First-principles data

rock-salt gadolinium nitride
functional: r2SCAN+D3(BJ)
magnetic moment: 3.50 Bohr magnetons per atom
measured: saturation moment per atom = 3.5 μB